Calculated properties

CoIr$_2$W (space group Ama2, #40); WC (remark: doubtful: it includes the strain energy of another functional's geometry); total energy with respect to the Amm2 structure 4.18 meV/atom
HgSeSnTe (space group P4/mmm, #123); RPA@r2SCAN; total energy with respect to the Amm2 structure -82.84 meV/atom